Li3N (P6/mmm), +2% biaxial strain in the (0001) plane, other dimensions held; r2SCAN meta-GGA; average nearest-neighbor distance 2.027 Å; shortest Li–neighbor distance in the first coordination shell 1.928 Å; maximum first-shell Li–neighbour separation r_max 2.126 Å
orthorhombic InGa4P2As3 (Imm2), biaxially strained by -4.5% in the (001) plane, cell otherwise fixed; HSE06 hybrid DFT; average nearest-neighbor distance 2.364 Å; shortest Ga–neighbor distance in the first coordination shell 2.318 Å; maximum first-shell Ga–neighbour separation r_max 2.383 Å